Calculated properties

Calculations on a surface Ru atom (bonded to H and 9 Ru, and to Cl of the adsorbate; 0.1 Å above the adsorbate-free surface's top heavy atom) beside the adsorbed product of the step SiH2Cl* → SiH2* + Cl* (earlier: SiH2Cl2 dissociates at its bond to Cl) on adsorbate-free Ru (0001) facet (θ = 0.99 nm⁻²) with r2SCAN on r2SCAN+rVV10 geometries (remark: two H had left the Si atom beforehand, which the equation doesn't show; the product may have lower forms) yield a ground-state Bader charge of Ru of 0.15 e and a final-state Bader charge of Ru, including the core-hole charge of -0.15 e. With r2SCAN on r2SCAN+rVV10 geometries, we obtain for a surface Ru atom (bonded to H, 6 Al and 4 Ru; 0.1 Å above the adsorbate-free surface's top heavy atom) beside reacted MeSH (split into CH3S (on Ru) and H (on Ru)) on clean (110) surface of RuAl (θ = 1.00 nm⁻²) (remark: other products may be lower) a ground-state Bader charge of Ru of -1.67 e and a final-state Bader charge of Ru, including the core-hole charge of -1.52 e. With r2SCAN on r2SCAN+rVV10 geometries, we obtain for a Ru atom (in a molecule with no bond to the surface; bonded to 10 C) of intact adsorbed (benzene)(1,3-cyclohexadiene)ruthenium on α-cristobalite SiO₂(101) slab with single (Q3) silanols at a coverage of 4.9 nm⁻² (θ = 0.61 nm⁻²) a ground-state Bader charge of Ru of 0.56 e, a final-state Bader charge of Ru, including the core-hole charge of 0.29 e and a core-hole-induced increase in the adsorbate's Bader electron count (overestimates CT) of 0.07. Calculations on a Ru atom (in O4Ru; bonded to 4 O, and to Si of the surface) of reacted RuO4 (split into Ru (on Si) and 4 × O (on Si)) on Si(100)-(2×1), with one Cl on each dimer atom (coverage 0.85 per nm²) with r2SCAN on r2SCAN+rVV10 geometries (remark: other products may be lower) yield a ground-state Bader charge of Ru of 0.35 e.